DFT results

- Ni8Sn (I4/mmm), +1.5% biaxial strain in the (001) plane: HSE06 (remark: doubtful: it relaxed to a cell whose proportions differ from the given one's by over 8%) net magnetic moment μ 0.59 μB per atom
- WCo2 (Immm): OFR2 net magnetic moment μ 0.43 μB per atom